First-principles data

| crystal | symmetry | functional | calculated smallest valence-to-conduction band gap at the same k-point [eV] |
|---|---|---|---|
| Lu₂SSe₂ | Immm, #71 | r2SCAN meta-GGA | 1.824 |